HfMoCSi [R3m] / PBEsol / E_form -0.44 eV/atom
Ti₃Mo₃Al₂C₄ [P3m1], at 5 gigapascals / PBE / calculated bandgap energy 0.00 eV
B₃Al₃P₅As [Pmm2] / PBE (remark: doubtful) / m_e* 0.42 m_0
Zn2Sb2O5 [P-3m1] / rev-vdW-DF2 / E_form -1.13 eV/atom
W₃Mo₃Co₇ [R3m], uniaxial strain ε = +3% along [0001] / PBEsol / N(E) within ~0.4 eV of E_F 1.188 states/eV per atom / near-E_F spin polarization -4.66 % / largest local spin magnetic moment μ_spin 0.875 Bohr magnetons / strain energy per atom 15.94 meV atom⁻¹ / uniaxial tensile stress (negative in compression) 13.39 GPa
Na3ScAs2 [Cmmm] / PET-MAD-S 1.6 (machine-learned potential) (remark: doubtful: it relaxed to a cell whose proportions differ from the given one's by over 8%) / atomic volume 29.6 Å³ per atom
CdHgSTe [P3m1] / r2SCAN+SOC / E_form -0.38 eV/atom
W₂MoN₃ [Amm2], (001) plane strained biaxially by +1% / MACE-MPA-0 (machine-learned potential) / atomic volume 10.0 Å³ per atom
Ba₂ZrTiO₆ [P4/mmm], (110) plane strained biaxially by -1.5% / PBE / cell parameter a 5.807 angstrom / cell parameter along the c axis 4.087 angstrom / ρ 6.144 g/cm^3 / average nearest-neighbour interatomic distance 2.183 angstrom / shortest bond length from Ba to its first coordination sphere 2.879 angstrom / longest Ba–neighbour distance in the first coordination sphere 2.916 angstrom
NbTi₃Si₄ [Pmmm] / PBE / atomic volume 15.0 Å³ per atom
rutile (TiO₂), (001) plane strained biaxially by -0.75% / PBEsol (remark: doubtful) / m_e* 0.83 m_0; vs measured: unstrained TiO2 (anatase, I41/amd): electron mass 1 m_e (single crystal)
TaNb₂VO₁₀ [Pm], uniaxial strain ε = +2% along [010] / PBEsol / m_e* 1.93 m_0